{"compound": "5-cation-layer free-standing (111) slab of cubic P4̄3m ZrO₂", "system": "at -1.5% biaxial strain, bare, held to its symmetry", "method": "one-shot HSE06 on r2SCAN+rVV10 orbitals and geometries", "remark": "this method missed its lab check; keeps its phase only while its symmetry is held; the k-mesh can miss a band edge", "ionisation potential from the bulk valence band maximum at the positively polarised face [eV]": 8.41, "bulk-referenced IP on the negative side of the polarization [eV]": 8.49}
{"compound": "a free-standing (010) film of 6 cation layers cut from polar orthorhombic (Pca21) Hf0.5Zr0.5O2", "system": "polar axis c, Hf and Zr in alternate planes, with 2 × (O added as a peroxide) on each face per 27 Å² cell", "method": "HSE06 on r2SCAN+rVV10 geometries", "remark": "not checked against measurements; the k-mesh can miss a band edge", "ionisation potential averaged over the two faces [eV]": 8.80, "electron affinity averaged over both surfaces [eV]": 4.63, "theoretical band gap (counting any surface states) [eV]": 4.17}
{"compound": "unsupported 5-cation-layer HfO₂ (101) slab cleaved from the tetragonal P42/nmc phase", "system": "Miller indices refer to a 3.6 × 3.6 × 5.2 Å cell, 1×2 supercell, clean surfaces", "method": "one-shot HSE06 on r2SCAN+rVV10 orbitals and geometries", "remark": "this method missed its lab check; it may have no barrier to the lower form; only metastable; the k-mesh can miss a band edge", "depth of the bulk valence band maximum below the average of the two surface vacuum levels [eV]": 8.32}